Computed values

formula  symmetry  system  functional  remark  surface energy [J/m2]
Cu2PdY3(110)  P4/mmm  d_slab = 7.3 Å  HISS  doubtful: it includes the strain energy of another functional's geometry  1.12
ZnAg4Sc5(101)  P4/mmm  d_slab = 6.6 Å  r²SCAN  -  1.46